Simulation summary

orthorhombic niobium titanium silicide (NbTiSi2) [Amm2] was studied in HSE06, where its density of states within about 0.2 eV of the Fermi energy equals 0.446 states/eV per atom, its mean carrier speed at the Fermi energy equals 4.763 10⁵ m/s, its isotropic shear modulus μ (Hill approximation) equals 103.6 GPa, its VRH Young's modulus equals 261.5 GPa, its νH equals 0.262 and its longitudinal wave velocity of the polycrystalline aggregate equals 7.642 km/s.